Calculated properties

compound	space group	system	functional	remark	fractional contribution to the mode's kinetic energy from the defect nitrogen atom whose nearest zinc neighbour is closer	mode kinetic energy fraction on the defect N with the longer nearest-neighbor N–Zn distance	kinetic energy distribution (KED) fraction for one zinc atom 1.93 Å from the defect's nitrogen	inclination to the crystallographic c axis of the motion of whichever defect N is nearer to its closest Zn [deg]
wurtzite ZnO	P63mc	N on O's site next to N on O's site, charge -1, Cs symmetry, local vibrational mode: the 3rd highest of 3	r2SCAN meta-GGA	may lie within the host's longitudinal optical band	0.72	0.07	0.03	45